compound  space group  functional  remark  calculated VBM–CBM gap [eV]
Co1 V11  Immm, orthorhombic  TM  -  0.00
NbRu2Al  Fm-3m  HSE  doubtful  0.23